## cubic Ni3Si (space group Pm-3m), vanadium dopant on a silicon site
r²SCAN results
remark: not checked against measurements
heat of solution of vanadium (references: bulk V and bulk Si): 0.97 eV

## an O vacancy in amorphous InGaZnO4 (cooled at 270 K/ps), 168-atom sample no. 8
DD-PBE0 + transition-state theory with r2SCAN prefactors results
remark: a learned potential made the glass; not checked against measurements; corrected for the glass's own relaxation
log10 of the effective defect diffusivity in cm²/s at 100 °C, Fermi level at the conduction band minimum, including trapping at charge 0: -27.8
log10 of the effective defect diffusivity in cm²/s at 200 °C, Fermi level at the conduction band minimum, including trapping at charge 0: -22.1
log10 of the effective defect diffusivity in cm²/s at 300 °C, Fermi level at the conduction band minimum, including trapping at charge 0: -18.4
log10 of the effective defect diffusivity in cm²/s at 400 °C, Fermi level at the conduction band minimum, including trapping at charge 0: -15.8

## amorphous phase of In-Ga-Zn-O with 1:2:1 cation stoichiometry, Zn atom (bonded to 4 O; 3.47 Å from the defect) at interstitial H (charge +1; as a hydroxyl; nearest metals In at 2.6 Å, Zn at 2.7 Å, In at 2.8 Å, Zn at 2.9 Å and In at 3.0 Å)
r²SCAN results
remark: such values missed their lab check; a learned potential made the glass
QCC C_Q for Zn-67: -24.9 MHz
asymmetry parameter η of the electric field gradient tensor: 0.29

## BH3/c-TaN(100), clean surface, distorted, non-dissociative adsorption, θ = 0.65 nm⁻²
RPBE results
remark: the same calculation in r2SCAN+rVV10 missed its lab check; the thin slab distorts; the surface is metastable, as it has a lower form
adsorption energy E_ads, with ½ E(B2H6) as the adsorbate reference: -1.14 eV

## a shorted capacitor of polar (Pca21) Hf0.5Zr0.5O2 (001) between Mo(110) electrodes, 8 cation planes thick, ordered alloy, bcc Mo strained to fit the film, abrupt single-domain model, polarization counted from cubic fluorite, with Ti in place of the metal of the electrode's first plane at its top interface, at the top electrode
RPBE on r2SCAN+rVV10 geometries results
remark: the same calculation in r2SCAN+rVV10 missed its lab check; a band edge is near the Fermi level in r2SCAN+rVV10, so carriers may spill into the film; electrons in the film probably pin an interface's barrier; includes any change in the interface's bonding
n-type SBH difference between polarization states (away from minus toward the electrode): 0.65 eV

## cubic TiRu (100) surface (space group Pm-3m), Ti site 1.25 Å under the highest surface atom, stepped slab, 15.3 Å thick, 3.07 × 6.13 Å² cell
r²SCAN results
remark: r2SCAN probably overstates the clean faces' magnetism
net Bader charge: 1.30 e
closest Ti-Ru contact: 2.476 angstrom

## Sn at the Σ11 symmetric tilt grain boundary of bcc Mo with boundary plane (113) and tilt axis [1-10], solute on the Mo site 2.3 Å away from the interface plane, boundary area of 0.99 nm² per solute atom
r²SCAN results
remark: this method missed its lab check
solute segregation energy, referenced to a substitutional site in bulk Mo (negative values favour segregation): -0.46 eV

## MgAl2O4 spinel (space group Fd-3m), Ce on Mg's site
r2SCAN with HSE06 band edges results
remark: a further charge may be stable; not checked against measurements
maximum stable charge state: 2 e
lowest stable charge state q: 0.00 e

## the reaction CH3C(CH2)(CH3)NH2* → CH3C(CH)(CH3)NH2* + H* on Co(0001)
RPBE//rev-vdW-DF2 results
transition-state energy relative to the adsorbed reactant: 0.52 eV

## wurtzite AlN, titanium–sulfur complex (Ti_Al–S_N), charge 0, spin 1, about C3v symmetry, nucleus: Al with 4 N at 1.89 to 1.93 Å, 4.35 Å from the atom with the most spin
PBEsol on HSE06 geometries results
aluminum-27 nuclear quadrupole coupling eQV_zz/h: 3.73 MHz
Voronoi atomic spin population ρ: 0.008 electrons

## Cl-terminated Ge(001)-(2×1) except at the reaction site, reaction SiCl4(g) → SiCl3* + Cl* (dissociative adsorption) at the two atoms of one dimer (bare Ge and bare Ge), 2.56 nm² supercell
r2SCAN+rVV10 results
zero-point energy correction to the activation energy from the adsorbed state: -0.01 eV
ZPE(TS) − ZPE(separated reactants): 0.01 eV
zero-point vibrational energy (ZPVE) correction to the adsorption energy of the reactant before it reacts: 0.02 eV
ZPE correction to the reaction energy, separated reactants → product: 0.03 eV

## amorphous Ga-Zn oxide (Ga:Zn = 5:1), O atom (bonded to 3 Ga at 1.81 to 1.88 Å) (the higher in coupling of 2 such), defect-free, quenched sample 5
HSE06 on r2SCAN geometries results
remark: such values missed their lab check; a learned potential made the glass
C_Q(¹⁷O): 5.29 MHz

## Si (space group Fd-3m), interstitial S at the perfect screw dislocation, Burgers vector 1/2⟨110⟩, line along ⟨110⟩, core structure: glide set, reconstructed with a double period, one defect per 15.4 Å of line
HSE06 on r2SCAN geometries results
remark: not checked against measurements
most stable charge state at the dislocation core with the Fermi level at mid-gap: 0.00 e
most stable charge state in the bulk with the Fermi level at mid-gap: 0.00 e

## zinc and tungsten co-doped GaN, hexagonal BN-like polymorph with planarity enforced, 25% and 8.33% of cation sites respectively, zero external stress, random alloy modelled by one Ga32Zn12W4N48 SQS
HSE06 on r2SCAN+rVV10 geometries results
remark: this method missed its lab check; a structure has almost no gap, so the k-mesh may be too coarse
calculated band gap (counting any defect levels): 0.4 eV

## perovskite CaTiO3 with 1 Ca vacancy and 1 O vacancy in 8 formula units, lowest arrangement found, stress-free, space group Pm, pseudocubic axes a ≤ b ≤ c
DFT-LDA results
remark: not checked against measurements; the perovskite cell's tilts and polarity may come from its cation order; functionals give different space groups
average bond angle at the anions bridging octahedra: 154.0 deg
largest departure of a unit-cell angle from 90°: 1.2 deg

## cubic CaO (space group Fm-3m), under uniaxial tension along [111], all other stress components relaxed
r²SCAN results
remark: past the first instability in r2SCAN
true stress σ at a tensile strain of 35%: 53.9 GPa
true stress σ at a tensile strain of 37.5%: 54.8 GPa
true stress σ at a tensile strain of 40%: 55.4 GPa
true stress σ at a tensile strain of 42.5%: 55.7 GPa
true stress σ at a tensile strain of 45%: 55.5 GPa
true stress σ at a tensile strain of 47.5%: 55.2 GPa

## polar orthorhombic (Pca21) ZrO2 with Be on 3.12% of the cation sites and compensating vacancies on 1.56% of the O sites, (111) film at -2% biaxial strain, one quasi-random Zr31BeO63 cell, uniform polarization reversal with oxygen crossing the cation planes, through Pbcm
HSE06 on r2SCAN+rVV10 geometries results
calculated band gap (at the transition state): 4.7 eV

## α-cristobalite SiO2(101) with 4.9 single silanols per nm², reaction Mg-O-H* + ZrCl4 → Mg-O-ZrCl3* + HCl (next cycle's ligand exchange; following O-H* + MgCp2 → O-Mg(C5H5)* + CpH and then O-Mg(C5H5)* + H2O → O-Mg(OH)* + CpH; the grafted Mg is bonded to two O and one OH of the surface), 1.63 nm² cell
r2SCAN+rVV10 results
remark: the reference surface relaxed to a lower form; the starting fragment isn't quite the equation's; the surface rearranged as it relaxed
ΔZPVE from isolated reactants to isolated products: -0.18 eV

## 4H-SiC, magnesium–magnesium complex (Mg_Si–Mg_Si), Si h site and Si k site, spin polarization 2 μB at q=0, 3 μB at q=-1, metastable atomic arrangement at q=-1
HSE results
remark: the spin is unsure; may be a broken-symmetry spin state; such energies were too low in their lab check
vertical luminescence energy for conduction-band electron capture, initial defect charge 0: 2.08 eV
vertical excitation energy from the defect level to the CBM, initial charge state -1: 2.67 eV
vertical emission energy for radiative capture of a hole by the defect in charge state -1: 0.47 eV
vertical optical transition energy for hole ionization at q = 0: 1.06 eV

## adsorbed OH on Rh(111) with preadsorbed F at 9.9 atoms/nm², supercell area of 1.01 nm²
rev-vdW-DF2 results
remark: this method missed its lab check on clean surfaces
formation energy with H2O(g) and H2(g) as reference states: 0.17 eV
adsorption energy difference from the bare surface (positive if weaker): 0.18 eV

## aqueous oxidation of the Si-Si bond of SiH(OSiH3)(SiH3)-SiH3 (a cluster model of silicon's native oxide) by H2O2 with F⁻, extra explicit H2O: 3, etchant: 1 M and preassociated, oxidation: multistep
ωB97M-V/C-PCM//B3LYP-D4 results
remark: this method missed its lab check
activation free energy at 25 °C (largest rise from the reactants or any earlier minimum): 72.3 kJ mol⁻¹
decadic logarithm of the Eyring–Polanyi rate per bond in s⁻¹ at 25 °C with the pre-formed etchant complex at 1 mol dm⁻³: 0.1

## complex of one nitrogen vacancy and 2 fluorine atoms near the interface of Si3N4 on the polar surfaces of GaN, 1.4 Å into amorphous Si3N4 from interface 2 (N face, (000-1), of GaN)
HSE results
remark: one site in one model; the glass itself may hold the carrier; this method missed its lab check
ε(+2/+1) − E_VBM, GaN: 0.59 eV

## reaction Hf(N(CH3)2)Cp(NH)* → HfCp(NH)* + N(CH3)2* on Hf/N-terminated HfN(100)
harmonic transition-state theory on RPBE//rev-vdW-DF2 results
log10 of the forward rate constant in s⁻¹ at 200 °C: -0.5
log10 of the forward rate constant in s⁻¹ at 300 °C: 1.9
log10 of the forward rate constant in s⁻¹ at 400 °C: 3.6
log10 of the reverse rate constant in s⁻¹ at 300 °C, per site at unit coverages: 3.3

## (001)-oriented polar orthorhombic Hf0.5Zr0.5O2 (space group Pca2_1) between short-circuited oxygen-terminated IrO2(100) electrodes, 8 cation planes thick, ordered alloy, rutile IrO2 strained to fit the film, abrupt single-domain model, polarization counted from cubic fluorite, with 1/2 O removed and 1/2 F added for each outermost cation at its top interface
TASK on r2SCAN+rVV10 geometries results
remark: not checked against measurements; an electrode reconstructed; such voltages were far off in lab checks, mostly with the wrong sign
built-in voltage (ΦBn,top − ΦBn,bottom)/q at D = 0: -0.45 V